Simulation summary

[MACE-MPA-0 (machine-learned potential)] SrAl2SnO6 (P4/mmm, no. 123): E_f = -2.43 eV per atom
[r2SCAN+rVV10] MoSn2Se6 (C2/m, no. 12) (remark: doubtful: it includes the strain energy of another functional's geometry): E_f = -0.40 eV per atom
[PBE+D3(BJ)] NbMo3S4Se4 (Pm, no. 6): E_f = -0.89 eV per atom
[DFT (PBEsol)] InAlSe3 (R-3c, no. 167) (remark: doubtful: it includes the strain energy of another functional's geometry): E_f = -0.58 eV per atom
[MACE-MPA-0+D3(BJ) (machine-learned potential)] ZnSiO3 (C2/m, no. 12): E_f = -2.37 eV per atom [experiment: ZnSiO3 (phase not stated): formation enthalpy -1260 kJ/mol, or -2.612 eV/atom (298 K)]
[MACE-MPA-0 (machine-learned potential)] In2GaAs3 (I-4m2, no. 119): E_f = -0.26 eV per atom
[DFT (PBE)] ordered In0.5Ga0.5N (P3m1, no. 156): E_f = -0.09 eV per atom
[DFT (PBE)] CsLaNi4As4 (C2/m, no. 12): E_f = -0.47 eV per atom
[DFT (PBEsol)] KAu4In6 (P-6m2, no. 187): E_f = -0.28 eV per atom
[DFT-LDA] TaNbP2 (P4/mmm): E_f = -0.61 eV per atom
[SCAN] Sb2Se3 (C2/m, no. 12) (remark: doubtful: it includes the strain energy of another functional's geometry): E_f = -0.19 eV per atom [experiment: Sb2Se3 (phase not stated): formation enthalpy -133 kJ/mol (298.15 K, derived from enthalpy of mixing at 935 K, liquid mixing calorimetry)]
[PET-OMat-S (machine-learned potential)] AgCl (Pm-3m, no. 221): E_f = -0.43 eV per atom [experiment: AgCl (cerargyrite, Fm-3m): formation enthalpy -127.07 kJ/mol, or -0.65849 eV/atom (298 K)]
[r2SCAN+rVV10] Ag6AlSn (Pmm2, no. 25) (remark: doubtful: it includes the strain energy of another functional's geometry): E_f = 0.00 eV per atom
[DFT (PBEsol)] GaAl (Cmmm): E_f = 0.01 eV per atom
[PET-OMAD-S (machine-learned potential)] ordered In0.5Ga0.5Se (Pmn21, no. 31): E_f = -0.46 eV per atom
[r2SCAN meta-GGA] AuTlMn3O8 (Cm) (remark: doubtful: it includes the strain energy of another functional's geometry): E_f = -1.47 eV per atom
[MACE-MPA-0 (machine-learned potential)] BaSrCaMgSi2O8 (P3m1, no. 156): E_f = -3.12 eV per atom
[DFT (PBE)] NaHTeO4 (P21/c, no. 14): E_f = -1.10 eV per atom
[MACE-MPA-0 (machine-learned potential)] ordered PbSe0.5Te0.5 (P2/m, no. 10), P2/m configuration: E_f = -0.49 eV per atom
[RPBE] Sn2SSe (R-3m) (remark: doubtful: it includes the strain energy of another functional's geometry): E_f = -0.37 eV per atom
[DFT (PBE)] TaRuO4 (Cmmm, no. 65): E_f = -1.91 eV per atom
[DFT (PBE)] ordered Si0.5Ge0.4Sn0.1 (R3m, no. 160): E_f = 0.07 eV per atom
[DFT (PBEsol)] VAl3O6 (R3, no. 146): E_f = -2.84 eV per atom
[revTPSS] ZrTe (F-43m, no. 216): E_f = -0.01 eV per atom
[DFT (PBEsol)] Fe7Ni (C2/m, no. 12) (remark: doubtful: it includes the strain energy of another functional's geometry): E_f = 0.05 eV per atom
[revTPSS] NbTi3Si4 (Pmmm, no. 47) (remark: doubtful: it includes the strain energy of another functional's geometry): E_f = -0.60 eV per atom
[r2SCAN meta-GGA] ordered Pd2Ge0.5Si0.5 (Pmmn, no. 59) (remark: doubtful: it includes the strain energy of another functional's geometry): E_f = -0.43 eV per atom
[MACE-MPA-0 (machine-learned potential)] AlIn5NAs5 (Pm, no. 6): E_f = -0.14 eV per atom
[DFT-LDA] Ba2RuTaO6 (P4/mmm, no. 123): E_f = -2.82 eV per atom
[r2SCAN meta-GGA] Mo3Sb2 (R-3m, no. 166): E_f = 0.11 eV per atom
[DFT (PBE)] SmNdFe4Co13 (R3m, no. 160): E_f = -0.07 eV per atom
[LDA+SOC] Pd4Ge2Si3 (Amm2, no. 38) (remark: doubtful: it includes the strain energy of another functional's geometry): E_f = -0.24 eV per atom